Crystal, Space group, System, Functional, Remark, Tensile surface stress averaged over directions [N/m]
NdPt2B, P6222, "(10-11) surface, ending in half a plane of Nd over NdPt", r²SCAN, -, 1.8
beta-brass (CuZn), Pm-3m, "(111) surface, ending in half a plane of Zn over Cu", r²SCAN, -, 1.3
DySBr, Pmmn, "(013) surface, ending in Br over Dy, Br, 2 S, Dy and Br", r2SCAN+rVV10, 4f levels left out, 0.3
Nb3Al2N, P4132, "(110) surface, ending in 2 Nb over 2 Al", r²SCAN, -, 1.6
cubic AgTe3 (2 1 1) surface, Im-3m, "terminated by a half layer of Te, with AgTe beneath", r2SCAN+rVV10, -, 0.5
orthorhombic ScZr2Ni4Si4 (1 0 0) surface, Immm, "ScZr2Ni4Si4-terminated, with ScZr2Ni4Si4 beneath", r²SCAN, -, 2.2
tetragonal Rh2MoO6 (1 0 0) surface, P42/mnm, "terminated by 3 O, with Rh2Mo beneath", r²SCAN, -, 0.0
monoclinic Ca2Al2SiO7 (1 0 0) surface, P21, "terminated by a half layer of Ca, with Ca beneath", r²SCAN, -, -2.1
hexagonal LiErGe (10-10) surface, P-62m, "Er-terminated, with Ge beneath", r²SCAN, -, -0.1
Au3In, Pmmn, "(010) surface, ending in half a plane of Au over AuIn", r²SCAN, -, 1.0
monoclinic SnRuTe (1 0 0) surface, P21/c, "Sn-terminated, with Ru beneath", r²SCAN, -, 0.1
BaCuSi, P213, "(100) surface, ending in Cu over Ba", r²SCAN, -, 0.5
CaMgPb, Pnma, "(100) surface, ending in Ca over Mg", r²SCAN, -, 0.2
orthorhombic BaTiSeS2 (1 3 0) surface, C2221, "terminated by Se (out of SeS), with S (out of SeS) and Ba2Ti2S2 beneath", r²SCAN, -, 0.0
monoclinic Ba12V4O19 (0 0 1) surface, C2/m, "terminated by a half layer of Ba2O, with Ba beneath", r²SCAN, -, 0.3
orthorhombic Pr11Ni4In9 (0 1 0) surface, Cmmm, "terminated by 2 In, with 2 Pr beneath", r²SCAN, -, 0.2
Ti4AlBi2, I4/mcm, "(100) surface, ending in Ti over Bi", r²SCAN, -, 0.6
tetragonal KCr4O8 (1 0 0) surface, I4/m, "terminated by a half layer of K, with O beneath", r²SCAN, -, 0.7
tetragonal Sc4HfAg3 (1 0 1) surface, P4/mmm, "terminated by a half layer of Ag, with Sc and Ag beneath", r²SCAN, -, 1.6
cubic Laves phase LaAl2 (1 0 0) surface, Fd-3m, "terminated by a half layer of Al, with La beneath", r²SCAN, -, 1.4
rhombohedral CaIn2As2 (10-11) surface, R-3m, "In-terminated, with As beneath", r2SCAN+rVV10, -, 1.2
tetragonal YZn12 (1 1 0) surface, I4/mmm, "terminated by a half layer of Zn, with 2 Zn and 2 Zn beneath", r²SCAN, -, 2.0
tetragonal ZrNbO4 (1 1 0) surface, I41md, "terminated by 2 O, with ZrNb beneath", r²SCAN, -, 0.7
rhombohedral CrTi3S6 (0001) surface, R-3, "terminated by a half layer of Cr, with 3 S beneath", r²SCAN, -, -0.5